First-principles data

Formula	Symmetry	System	Theory	Charge-state transition level (−/0) referenced to the VBM [eV]	Charge-state transition level (−/0) under the CBM [eV]
CdSe2Zn	No. 115	Ni at the Zn position	HSE06 hybrid DFT	1.79	0.05